RPBE at r²SCAN's lattice run on Si, Si_i–Bi_Si center, charge state +1, Cs symmetry finished: mean distance from Si to 3 Si neighbours (for the defect's Si, 64-site cell, one k-point) = 2.484 Å
HSE06 at r²SCAN's lattice run on 4H-SiC, Ti_Si–Si_C center, 4H structure, charge state -1, defect slightly distorted from C_3v to Cs finished: mean distance from Si to 3 Si neighbours (for the defect's Si) = 2.171 Å